Calculated properties

DFT-LDA predicts that a (110)-oriented surface of AlIn2Zr3 (#123) (t_film = 4.4 Å) has a density of states within about 0.2 eV of the Fermi energy of 1.954 states/eV per atom.